Simulation summary

1. clean Ru(0001), band of the in-plane vibration of H bonded to three Ru (the higher in wavenumber of 2 such; one mode per cell) at the reacting site after the step N2H4 → NHNH2* + H* (N2H4 dissociates at a bond to H), 1.0 nm² per periodic cell: r2SCAN+rVV10 (remark: not checked against measurements; the product may have lower forms) infrared intensity (per cell, field normal to the surface) 0.1 km/mol
2. clean Mo(110), band of the symmetric N-H stretch of NH2 bonded to two Mo (one mode per cell) at the reacting site before the step NH2* → NH* + H* (earlier: NH2 is adsorbed alone), 1.1 nm² per periodic cell: r2SCAN+rVV10 (remark: not checked against measurements) infrared intensity (per cell, field normal to the surface) 1.7 km/mol
3. SiO2 on GaN(1-100), Ga atom (bonded to 1 H at 1.54 Å and 3 N at 1.96 to 2.01 Å; bonded to the added H; 0.7 Å into the GaN from the interface) at an N vacancy with added 2 H (charge +1; 0.3 Å into the amorphous SiO2 from the interface) in a stack: PBEsol ΔSCF on HSE06 geometries (remark: atoms' shifts narrowly missed their lab check; one small model of the interface; atoms move off their sites; a lower structure may be missing) core-level Ga 2p binding-energy shift (relative to the same atom without the defect) 0.07 eV, initial-state part of the Ga 2p shift (relative to the same atom without the defect) 0.29 eV, final-state (screening) part of the Ga 2p shift (relative to the same atom without the defect) -0.22 eV
4. a-GaZnO (Ga:Zn = 2:1), Ga atom (neighbours O at 1.84, 1.89 and 2.14 Å; H at 1.80 Å; nearest metal Zn at 2.70 Å; 1.8 Å from the defect) with the most spin in its sphere at an O vacancy holding one H (charge 0; as H on metal; the missing O was bonded to 2 Ga and 1 Zn; nearest metals Ga at 1.8 Å, Zn at 2.0 Å, Ga at 2.4 Å, Ga at 2.6 Å and Zn at 3.2 Å): HSE06 on r2SCAN geometries (remark: not checked against measurements; a learned potential made the glass; it may ionize in a larger cell; this method's Ga and In couplings were 30 to 70% too small in two measured radicals; the isotropic part lacks core polarization; this form is never the stable one in HSE06) isotropic ⁶⁹Ga hyperfine coupling 2490 MHz, principal ⁶⁹Ga hyperfine value (smallest in size) 2419 MHz, principal ⁶⁹Ga hyperfine value (middle in size) 2427 MHz, principal ⁶⁹Ga hyperfine value (largest in size) 2624 MHz
5. Ge, substitutional Ru (RuGe), at the measured lattice, charge -1, spin 1/2, about C3v symmetry, nucleus: Ru with 4 Ge at 2.34 to 2.37 Å, part of the defect and with the most spin: DD-PBE0 on HSE06 geometries (remark: transition-metal guests' couplings missed their lab check; sensitive to the k-mesh; rough, as it's sensitive to the k-mesh; the orbital term is left out, and may be large) isotropic ¹⁰¹Ru hyperfine coupling a 7.58 MHz, axial ¹⁰¹Ru hyperfine coupling b (A∥ = a + 2b) -18.7 MHz
6. α-cristobalite SiO2(101) slab bearing 4.9 single silanols (≡Si-OH) per square nanometer of surface, band of the bend of OH bonded to Si (mixed with the Si-O stretch of OH bonded to Si; motion of the slab's own bonds; 2 modes per cell) at the reacting site before the step O-H* + SiMe3(NEt2) → O-SiMe2(NEt2)* + CH4, 1.6 nm² per periodic cell: r2SCAN+rVV10 (remark: such values missed their lab check in r2SCAN+rVV10) harmonic wavenumber (intensity-weighted mean) 982 cm-1
7. amorphous In-Ga-Zn oxide (In:Ga:Zn = 3:1:1), O atom (of a hydroxyl; neighbours Ga at 1.93 Å (which has 5 O), Ga at 2.11 Å (6 O), In at 2.62 Å (6 O); H at 0.982 Å; 0.98 Å from the defect) at interstitial H (charge +1; as a hydroxyl; nearest metals Ga at 2.4 Å, In at 2.6 Å, Ga at 2.6 Å, In at 2.9 Å and In at 2.9 Å): r2SCAN with a full core hole (remark: such values missed their lab check; a learned potential made the glass) shift of the onset of the O K-edge absorption (relative to the same atom without the defect) 1.73 eV, shift of the centroid of the O K-edge absorption (relative to the same atom without the defect) 0.75 eV
8. (110)-oriented GaAs whose outermost Ga atoms each carry one OH and whose outermost As atoms each carry one H, F atom (in F5W; bonded to W; F-W 1.85 Å; one of 4 alike) of the adsorbed product of the step O-H* + WF6 → O-WF5* + HF, adsorbed at an areal density of 0.74/nm²: r2SCAN ΔSCF on r2SCAN+rVV10 geometries (remark: not checked against measurements; the surface is metastable, as it has a lower form; the product may have lower forms) initial-state part of the F 1s shift (relative to F bonded to W in gaseous WF6) -1.41 eV